Calculated properties

## β-Ga$_2$O$_3$, Ca–H defect pair (Ca$_{\mathrm{Ga}}$–H$_{\mathrm{i}}$), energetically preferred configuration in each charge state
DFT-HSE06 results
remark: the supercell may bias an open shell's anisotropy; it may have changed its form; not checked against measurements
formation enthalpy change of the defect in charge state +1 with -2% equibiaxial strain in the (001) plane, Fermi energy at the valence-band edge: 501 meV